Computed values

Crystal  Case  Theory  Remark  Result
bare copper(111)  reaction C4H7O2* → C4H7O* + O* at a full inhibitor layer of butanoic acid (bound by nPrCOOH → C4H7O2* + ½ H2; 6.1 per nm²), 1.48 nm² of surface per supercell  transition-state theory on optB88-vdW//r2SCAN+rVV10  r2SCAN+rVV10 missed its lab check on layers' densities and losses; faster ways of decomposing weren't searched; the product can fall back, so it assumes a further step that takes 1 s; the products may lie far above their lowest places; with estimated vibrations  log10 of the net rate per site in s⁻¹, ignoring competing reactions (150 °C) -21.3; log10 of the net rate per site in s⁻¹, ignoring competing reactions (250 °C) -17.3; log10 of the net rate per site in s⁻¹, ignoring competing reactions (350 °C) -14.6; log10 of the net rate per site in s⁻¹, ignoring competing reactions (450 °C) -12.6
bare tungsten(110)  MoCl5 adsorbed on a full inhibitor layer of imidazole (bound by imidazole → C3H3N2* + ½ H2; 6.1 per nm²), 10 Pa gas pressure, 1.48 nm² cell  transition-state theory on rev-vdW-DF2//r2SCAN+rVV10  not checked against measurements; each molecule is taken to wait as the bound ion; the adsorbed precursor is ionized, so this holds only at about one per cell; with estimated vibrations  log10 of the equilibrium fractional coverage by the intact molecule, ignoring reactions (400 °C) 0.0
wurtzite CoO(0001) with 5.7 bridging OH per nm² (a model of cobalt's native oxide), carrying the product of O-H* + Mo(NMe2)4 → O-Mo(NMe2)3* + HNMe2  reaction Mo(NMe2)3* + H2 → MoH(NMe2)2* + HNMe2, 1.40 nm² of surface per supercell  optB88-vdW//r2SCAN+rVV10  not checked against measurements; a higher saddle may lie on the way; the precursor's own reaction is doubtful; the reference surface relaxed to a lower form; this method nearly closes the oxide's gap  activation barrier (from the adsorbed state) 0.64 eV; transition-state energy (relative to the separated reactants) 0.53 eV
β-Si3N4(0001) with 6.0 OH and 6.0 NH per nm²  trimethoxy(propyl)silane adsorbed, 1.50 nm² cell, gas at 10 Pa  transition-state theory on HSE06-D3(BJ)//r2SCAN+rVV10  not checked against measurements; the slab has a lower form  log10 of the equilibrium fractional coverage by the intact molecule, ignoring reactions (250 °C) -6.1
m-HfO2(-111) with surface hydroxyls present as bridging OH (2.3 nm⁻²) and terminal OH (2.3 nm⁻²)  reaction Mo(CO)6 → Mo(CO)5* + CO, 1.31 nm² of surface per supercell  rev-vdW-DF2//r2SCAN+rVV10  not checked against measurements  reaction energy (from the separated reactants to the adsorbed products) -0.31 eV; reaction energy (from the separated reactants to the separated products) 0.25 eV; desorption energy of the gaseous product 0.55 eV
bare TiN(100)  reaction Ru(chd)(CO)3 → C9H7O3Ru* + H* (by C-H scission, on the surface's metal atoms; Ru(chd)(CO)3 = tricarbonyl(1,3-cyclohexadiene)ruthenium) at a full inhibitor layer of ethanol (bound by EtOH → C2H5O* + ½ H2; 6.7 per nm²), 1.78 nm² cell, gas at 10 Pa  transition-state theory on r2SCAN+rVV10  not checked against measurements; from a constrained structure, not a true saddle; its electronic state is in doubt; the final products' energy is unknown; with estimated vibrations  log10 of the net rate per site in s⁻¹, ignoring competing reactions (150 °C) -35.7; log10 of the net rate per site in s⁻¹, ignoring competing reactions (250 °C) -29.2; log10 of the net rate per site in s⁻¹, ignoring competing reactions (350 °C) -24.8
bare Ru(0001)  H2O adsorbed on a full inhibitor layer of 1-hexyne (bound by BuCCH → C6H9* + ½ H2; 6.3 per nm²), 1.57 nm² cell  transition-state theory on r2SCAN+rVV10  this method missed its lab check on layers' densities and losses  Arrhenius activation energy of molecular desorption (250 °C) 0.06 eV; log10 of the prefactor of molecular desorption in s⁻¹ (250 °C) 13.1; log10 of the rate constant of molecular desorption in s⁻¹ (150 °C) 12.4; log10 of the rate constant of molecular desorption in s⁻¹ (250 °C) 12.5; log10 of the rate constant of molecular desorption in s⁻¹ (350 °C) 12.6; log10 of the rate constant of molecular desorption in s⁻¹ (450 °C) 12.6
hydroxylated (0001) surface of hexagonal La2O3 with 10.0 OH groups per nm²  reaction Ru(tmm)(CO)3 → RuC7H6O3* (in which the surface's O-H bond parts; Ru(tmm)(CO)3 = tricarbonyl(trimethylenemethane)ruthenium) at a full inhibitor layer of aniline (bound by aniline + OH* → C6H6N* + H2O; 3.3 per nm²), less one molecule per cell,, 10 Pa gas pressure, 1.20 nm² cell  transition-state theory on HSE06-D3(BJ)//r2SCAN+rVV10  not checked against measurements; other bonds change too; the product can fall back, so it assumes a further step that takes 1 s; the slab has a lower form; the surface has many forms, and lower ones may exist; with estimated vibrations  log10 of the net rate per site in s⁻¹, ignoring competing reactions (150 °C) -5.5; log10 of the net rate per site in s⁻¹, ignoring competing reactions (250 °C) -7.3; log10 of the net rate per site in s⁻¹, ignoring competing reactions (350 °C) -8.6
amorphous SiO2 surface with an OH density of 4.1 nm⁻²  MoCl5 adsorbed on a full inhibitor layer of (dimethylamino)dimethyl(3,3,3-trifluoropropyl)silane (bound by SiMe2(C2H4CF3)(NMe2) + H* → SiC5H10F3* + C2H7N; 2.1 per nm²), less one molecule per cell,, 1.45 nm² of surface per supercell  r2SCAN+rVV10  one patch of a glass that a learned potential made; the slab has a lower form  shortest distance from the molecule's Cl to the surface's H 2.58 Å; shortest distance from the molecule's Mo to the surface's O 2.44 Å; height of the precursor's Mo above the undisturbed layer's top heavy atom -2.8 Å; net Bader charge of the adsorbed molecule -0.04 e
adsorbate-free (010) face of NiSi (Miller indices referred to the Pnma cell with b shortest)  reaction [C4H9S]* + Ru(tmm)(CO)3 → [C4H9S]Ru(tmm)(CO)2* + CO (Ru(tmm)(CO)3 = tricarbonyl(trimethylenemethane)ruthenium) at a full inhibitor layer of butanethiol (bound by BuSH → C4H9S* + H*; 4.4 per nm²), 10 Pa gas pressure, 1.13 nm² cell  transition-state theory on optB88-vdW//r2SCAN+rVV10  not checked against measurements; the slab has a lower form; with estimated vibrations  Arrhenius activation energy of desorption of the gaseous product (250 °C) 0.70 eV; log10 of the rate constant of desorption of the gaseous product in s⁻¹ (250 °C) 9.4
bare Cu(111) versus hydroxylated monoclinic HfO2(-111), with 2.3 terminal OH and 2.3 bridging OH per nm²  initial uptake of tetrakis(ethylmethylamido)hafnium with no inhibitor, precursor pressure at the surface 10 Pa  transition-state theory on r2SCAN+rVV10 (no better than guessing on published processes)  this method missed its lab check on sticking probabilities; first steps on ideal surfaces, not a film's selectivity; this approach missed its lab check on selectivity; uptake on Cu(111) may be too high  log10 of the uptake rate on Cu(111) over that on crystalline HfO2 (150 °C) 0.0; log10 of the uptake rate on Cu(111) over that on crystalline HfO2 (250 °C) 0.0; log10 of the uptake rate on Cu(111) over that on crystalline HfO2 (350 °C) 0.0
amorphous MoO3 with 4.1 × 10¹⁴ OH/cm² (model of Mo native oxide)  reaction [C5H5N]* + Ru(tmm)(CO)3 → [C5H5N]Ru(tmm)(CO)2* + CO (Ru(tmm)(CO)3 = tricarbonyl(trimethylenemethane)ruthenium) at a full inhibitor layer of pyridine (bound by pyridine → C5H4N* + H*; 2.0 per nm²), less one molecule per cell,, 10 Pa gas pressure, 1.46 nm² cell  transition-state theory on rev-vdW-DF2//r2SCAN+rVV10  not checked against measurements; a structure isn't fully relaxed; from a constrained structure, not a true saddle; one patch of a glass that a learned potential made; with estimated vibrations  log10 of the rate constant of the reaction from the adsorbed state in s⁻¹ (250 °C) -10.5
Si(100)-(2×1) surface with one OH and one H per dimer and all OH groups aligned on one side of the row  reaction O-H* + MoCl5 → O-MoCl4* + HCl at a full inhibitor layer of (dimethylamino)trimethylsilane (bound by SiMe3(NMe2) + H* → SiC3H9* + C2H7N; 3.4 per nm²), less one molecule per cell,, 10 Pa gas pressure, 1.18 nm² cell  transition-state theory on HSE06-D3(BJ)//r2SCAN+rVV10  not checked against measurements; with estimated vibrations  Arrhenius activation energy of desorption of the gaseous product (400 °C) 0.18 eV; log10 of the rate constant of desorption of the gaseous product in s⁻¹ (400 °C) 13.1
Si-OH/Ge-H-terminated Si0.5Ge0.5(100), every dimer having OH on its Si and H on its Ge, on alternate sides of the row  HfCl4 adsorbed on a full inhibitor layer of (dimethylamino)trimethylsilane (bound by SiMe3(NMe2) + H* → SiC3H9* + C2H7N; 3.3 per nm²), 10 Pa gas pressure, 1.22 nm² cell  transition-state theory on optB88-vdW//r2SCAN+rVV10  not checked against measurements; one random arrangement of the alloy; with estimated vibrations  log10 of the equilibrium fractional coverage by the intact molecule, ignoring reactions (250 °C) -8.9
bare NiAl(110)  reaction MoO2Cl2 → MoO2Cl* + Cl* at a full inhibitor layer of aniline (bound by aniline → C6H6N* + ½ H2; 4.3 per nm²), 0.92 nm² cell  r2SCAN+rVV10  not checked against measurements; other bonds change too; the inhibitors move aside, over an unknown barrier  reaction energy (from the separated reactants to the adsorbed products) -0.63 eV
amorphous Al2O3 with 7.2 OH per nm², carrying the product of O-H* + Ru(EtCp)(NC4H4) → O-Ru(EtCp)* + pyrrole  reaction Ru(EtCp)* + H2 → RuH(EtCp)* + H* (with that H on an atom that held the fragment), 1.11 nm² cell, gas at 10 Pa  transition-state theory on ωB97M-V//r2SCAN+rVV10  not checked against measurements; one patch of a glass that a learned potential made; the precursor's own reaction is doubtful; the product can fall back, so it assumes a further step that takes 1 s; the reference surface relaxed to a lower form; the slab has a lower form  log10 of the net rate per site in s⁻¹, ignoring competing reactions (150 °C) -20.7; log10 of the net rate per site in s⁻¹, ignoring competing reactions (250 °C) -18.8; log10 of the net rate per site in s⁻¹, ignoring competing reactions (350 °C) -17.5; log10 of the net rate per site in s⁻¹, ignoring competing reactions (450 °C) -16.6